First-principles data

According to PBEsol+DMFT, Nd2NiO4 in I4/mmm, #139 has a maximum long-time d-shell magnetic moment in the paramagnetic phase of 1.797 μ_B and an instantaneous d-shell moment (maximum over sites) of 1.858 μ_B.